{"formula": "In5PAs2Sb2", "sg": "R3m", "case": "-3% biaxial strain in the (0001) plane", "xc": "PBE", "energy relative to the unstrained cell [meV/atom]": 17.55, "mean in-plane stress, positive in tension [GPa]": -3.080}
{"formula": "C1 Ge4 Si3 Sn2", "sg": "Imm2", "case": "+2% (001) biaxial strain, out-of-plane dimension fixed", "xc": "PET-OMAD-S (machine-learned potential)", "energy relative to the unstrained cell [meV/atom]": 8.710, "mean in-plane stress, positive in tension [GPa]": 3.142}
{"formula": "Al2 Ga3 In1 N6", "sg": "Cm", "case": "-2% [100] uniaxial strain", "xc": "MACE-MPA-0 (machine-learned potential)", "energy relative to the unstrained cell [meV/atom]": 3.821, "uniaxial stress, positive in tension [GPa]": -5.077}
{"formula": "As1 Ga3 O12 P2", "sg": "C2", "case": "biaxial ε_∥ = +0.8%, (100) plane", "xc": "MACE-MPA-0+D3(BJ) (machine-learned potential)", "energy relative to the unstrained cell [meV/atom]": 0.411, "mean in-plane stress, positive in tension [GPa]": 0.611}
{"formula": "thortveitite-type magnesium pyroarsenate", "sg": "C2/m", "case": "+2% (001) biaxial strain, out-of-plane dimension fixed", "xc": "SevenNet-0 (machine-learned potential)", "energy relative to the unstrained cell [meV/atom]": 6.337, "mean in-plane stress, positive in tension [GPa]": 3.953}
{"formula": "NiO", "sg": "R-3m", "case": "+1% uniaxial strain along [11-20]", "xc": "PET-OMat-S (machine-learned potential)", "energy relative to the unstrained cell [meV/atom]": 0.607, "uniaxial stress, positive in tension [GPa]": 2.135}
{"formula": "ordered Cs0.5Rb0.5Cl", "sg": "P4/mmm", "case": "biaxial ε_∥ = +2%, (001) plane", "xc": "PBE", "energy relative to the unstrained cell [meV/atom]": 2.814, "mean in-plane stress, positive in tension [GPa]": 0.728}
{"formula": "Sc2 Se1 Te2", "sg": "P-6m2", "case": "biaxial ε_∥ = -1%, (0001) plane", "xc": "PBE", "energy relative to the unstrained cell [meV/atom]": 2.537, "mean in-plane stress, positive in tension [GPa]": -1.379}
{"formula": "orthorhombic magnesium germanium nitride", "case": "+3% (001) biaxial strain, out-of-plane dimension fixed", "xc": "PET-OMat-S (machine-learned potential)", "energy relative to the unstrained cell [meV/atom]": 22.75, "mean in-plane stress, positive in tension [GPa]": 9.392}
{"formula": "Ge3 Ni1 Pt5 Si1", "sg": "Amm2", "case": "shear strain of +0.75% between the [010] and [100] directions", "xc": "MACE-MPA-0 (machine-learned potential)", "energy relative to the unstrained cell [meV/atom]": 0.127, "shear stress [GPa]": 0.348}
{"formula": "PtAgCu2", "sg": "R-3m", "case": "-1.6% uniaxial strain along [0001]", "xc": "PET-OMAD-S (machine-learned potential)", "energy relative to the unstrained cell [meV/atom]": 2.207, "uniaxial stress, positive in tension [GPa]": -3.192}
{"formula": "BaSrNBr", "sg": "R3m", "case": "-1.2% uniaxial strain along [0001]", "xc": "PBEsol", "energy relative to the unstrained cell [meV/atom]": 0.841, "uniaxial stress, positive in tension [GPa]": -0.838}